Computed values

elemental ruthenium [#194], step along [-12-10] (that of faces tilted towards (0001)) on the (10-11) surface, monolayer-high step on the unreconstructed (30-34) vicinal surface, 15.6 Å wide terraces with closely spaced top two planes, edge termination second lowest in PBEsol energy, with 7-fold coordinated Ru as its least coordinated atom
functional: LDA on rescaled PBEsol geometries
remark: such dipoles came out smaller than the few measured ones
step dipole moment per repeat unit (positive when it reduces the work function): 0.184 D

decomposition of CH2N* into CH2* and N* over Si/Ti-terminated TiSi2(131) in the C54 phase (lattice constants ordered a < b < c)
functional: RPBE//rev-vdW-DF2
remark: not checked against measurements
reaction energy at infinite separation of the adsorbed species: -0.50 eV

gaseous CF4, name: carbon tetrafluoride
functional: ωB97M-V without VV10//ωB97X-D3(BJ)
permanent dipole moment: 0.00 D
mean static electronic polarizability ⟨α⟩: 2.89 Å3

titanium(III) nitride [#225], under isotropic tensile stress
functional: r2SCAN
remark: run without spin, though a magnetic state lies lower at the highest stress
bond distance r_Ti–N (bond with the largest elongation, mean linear strain 0%): 2.116 Å
bond distance r_Ti–N (bond with the largest elongation, mean linear strain 0.8%): 2.133 Å
bond distance r_Ti–N (bond with the largest elongation, mean linear strain 2%): 2.158 Å
bond distance r_Ti–N (bond with the largest elongation, mean linear strain 4%): 2.200 Å

gas-phase reaction Al(CH3O)I2 → AlHI2 + HCHO
functional: RPBE//PBE0-D3(BJ)
remark: not checked against measurements
heat of reaction, ΔH, at 298 K: 177.3 kJ/mol

wurtzite AlN with Y on 16.7% of the cation sites, (0001) film at -3% biaxial strain, one quasi-random Al40Y8N48 cell, single domain
functional: LDA
remark: not checked against measurements
elastic tensor component C11: 339 GPa
elastic tensor component C12: 170 GPa
elastic tensor component C13: 132 GPa
elastic tensor component C33: 343 GPa
elastic tensor component C44: 73 GPa

a single Al adatom on bare RuAl(110)
functional: RPBE
remark: the same calculation in r2SCAN+rVV10 missed its lab check on metal adatoms
adatom binding energy relative to the free atom (negative = bound): -3.769 eV

gas-phase reaction Mo(PhMe)2 → Mo(PhMe) + PhMe
functional: CCSD(T)//PBE0-D3(BJ)
remark: not checked against measurements
heat of reaction, ΔH, at 298 K: 378.8 kJ/mol

hydroxylated (111) facet of bixbyite-structured In2O3 with 3.4 bridged OH groups/nm², band of the skeletal bend at Si bonded to three C and O (mixed with the skeletal bend at In bonded to six O; the lower in wavenumber of 2 such; one mode per cell) at the reacting site after the step O-H* + SiMe3(NMe2) → O-SiMe3* + HNMe2, in-plane cell area of 1.8 nm²
functional: PBEsol
remark: not checked against measurements; the product may have lower forms; less sure, as it couples to atoms that were held
IR intensity per cell with the field normal to the surface: 1.8 km/mol

hcp-Os (21-34) twin GB
functional: r2SCAN + Landauer transport
remark: this method missed its lab check; may not be converged
area-normalized resistance: 0.896 fΩ m²
R̄: 56.1 %
area-normalised Landauer conductance, G/A: 0.6255 ×10¹⁵ S/m²

bare W(110), F atom (bonded to 3 W of the surface) of reacted MoF6 (split into F4Mo (on W) and 2 × F (on W)), coverage 0.88 per nm²
functional: r2SCAN on r2SCAN+rVV10 geometries
remark: other products may be lower
Bader charge on F in the ground state: -0.75 e
Q_Bader of F (final state, incl. core-hole charge): -0.09 e
core-hole-induced increase in the adsorbate's Bader electron count (overestimates CT): 0.39

gas-phase reaction Mo(iPr-amd)3 + NH3 → Mo(NH2)(iPr-amd)2 + HiPr-amd, iPr-amd: N,N'-diisopropylacetamidinato
functional: PBE0-D3(BJ)
absolute wavenumber of the transition state's imaginary normal mode: 893 1/cm
r‡(N···H), breaking: 1.298 Å
r‡(Mo···N), breaking: 3.350 Å
N-H distance of the forming bond at the TS: 1.243 Å
Mo-N distance of the forming bond at the TS: 2.148 Å

a-InGaZnO (In:Ga:Zn = 1:3:2), Ga atom (neighbours O at 1.83, 1.83, 1.83 and 1.89 Å; nearest metal Zn at 2.82 Å; 3.97 Å from the defect) at interstitial H (charge +1; as a hydroxyl; nearest metals Zn at 2.2 Å, Zn at 2.4 Å, Ga at 2.4 Å, Zn at 2.5 Å and Zn at 2.5 Å)
functional: r2SCAN ΔSCF
remark: not checked against measurements; a learned potential made the glass; without the cell's charged background, about 0.2 eV higher per unit of positive charge
core-electron binding energy shift ΔCEBE of Ga 2p from the Ga mean in the defect-free film: 0.12 eV

clean Si0.5Ge0.5(100)-p(2×2) with buckled dimers, Si atom (in C4H12NSi; bonded to 2 C and N, and to Ge of the surface) of reacted SiMe2(NMe2)2 (split into C4H12NSi (on Ge and Si) and C2H6N (on Si)), surface coverage 0.82 nm⁻²
functional: r2SCAN+rVV10
remark: one random arrangement of the alloy; other products may be lower
shortest Si–C bond length: 1.86 Å
max. Si-C bond distance: 1.87 Å
Si-N bond distance: 1.94 Å
adsorbate–surface Si–Ge bond length: 2.42 Å
vertical distance above the highest heavy atom of the adsorbate-free surface: 1.5 Å

gaseous SiCl2(NHtBu), name: (tert-butylamido)dichlorosilicon
functional: PBE0-D3(BJ)//ωB97X-D3(BJ)
remark: not checked against measurements
vertical ionization potential: 7.97 eV
IE_ad: 6.71 eV
EA_v: 1.06 eV
electron affinity (adiabatic): 2.09 eV
anion vertical electron detachment energy (VEDE): 3.04 eV

a-InGaZnO (In:Ga:Zn = 5:1:6), Zn atom (bonded to 4 O at 1.92 to 2.03 Å), defect-free quenched configuration #4
functional: LAK on r2SCAN geometries
remark: such values missed their lab check; a learned potential made the glass
⁶⁷Zn NMR quadrupolar coupling parameter C_Q: 16.1 MHz

trigonal tellurium [#152], H on a lattice site
functional: DD-RSH-CAM
remark: a charge may not be stable; a further charge may be stable; this method missed its lab check
highest stable defect charge state: 1 e
lowest stable charge state: -1 e

splitting of a C6 chain into 2 CCC units (all species adsorbed) on the silicon-terminated (10-12) face of TaSi2, chain-C6: a chain of bare carbon atoms
functional: RPBE//rev-vdW-DF2
remark: the surface itself rearranges; a much lower path may exist
transition-state energy relative to the adsorbed reactant: 1.52 eV

a-InGaZnO (In:Ga:Zn = 3:1:1), O atom (of a hydroxyl; neighbours Ga at 2.03 Å (which has 6 O), In at 2.18 Å (4 O), In at 2.22 Å (6 O); H at 0.971 Å; 0.97 Å from the defect) at interstitial H (charge -1; as a hydroxyl; nearest metals Ga at 2.3 Å, In at 2.5 Å, In at 2.5 Å, In at 2.8 Å and Ga at 2.9 Å)
functional: LAK on r2SCAN geometries
remark: such values missed their lab check; a learned potential made the glass; it may ionize in a larger cell; metals trap two of the electrons, and in HSE06 such forms are almost never as stable as charge +1; includes a lasting rearrangement of the glass
¹⁷O quadrupolar coupling constant C_Q: -6.20 MHz
electric field gradient asymmetry parameter: 0.26

wurtzite gallium mononitride [#186], substitutional Au impurity at the Ga site
functional: r2SCAN with HSE06 band edges
highest stable defect charge state: 1 e
lowest stable charge state: -2 e

gas-phase reaction ZrCl3(NEt2) → ZrCl2(NEt2) + Cl
functional: a collision-limit estimate on CCSD(T)//PBE0-D3(BJ)
remark: not checked against measurements
log10 of the upper limit to the high-pressure-limit rate constant (s⁻¹) at 200 °C: -36.2
log10 of the upper limit to the high-pressure-limit rate constant (s⁻¹) at 300 °C: -26.8
log10 of the upper limit to the high-pressure-limit rate constant (s⁻¹) at 400 °C: -20.3

polar orthorhombic Hf0.5Zr0.5O2 (Pca2₁) with N on 3.12% of anion sites, charge-compensated by vacancies on 1.56% of O sites, (001) film, in-plane biaxial strain 0%, a single quasi-random Hf16Zr16O61N2 configuration
functional: r2SCAN+rVV10
remark: not checked against measurements
εr^S (static, mean): 22.7
through-thickness static dielectric constant at fixed strain: 24.0
average ion-clamped dielectric constant ε∞: 4.97
static dielectric constant along the long a axis at fixed strain: 20.1
static dielectric constant along b at fixed strain: 23.9
clamped static relative permittivity along the polar axis c: 24.0

diamond (Fd-3m) with N on 0.781% of the C sites (1.4×10²¹ cm⁻³), periodic array of neutral dopants, at the undoped r2SCAN lattice, site symmetry 3m, no spin-orbit coupling
functional: TASK on r2SCAN geometries
remark: not checked against measurements
shift of the valence band maximum on doping, referenced to the host atomic cores: -0.016 eV
spectral weight retained by the valence band edge: 97 %
proportion of the VBM wavefunction residing on N: 2.0 %
valence band edge spin splitting (minority minus majority): 0.028 eV
ΔEC on doping (host-core aligned): -0.059 eV
CBM spectral weight: 81 %

bare (110) face of molybdenum, reaction toluidine → C7H8N* + H* (by C-H scission; toluidine = p-toluidine), A = 1.12 nm² per cell
functional: optB88-vdW//r2SCAN+rVV10
remark: not checked against measurements
energy of the adsorbed products relative to the separated reactants, with surface annealing: -3.61 eV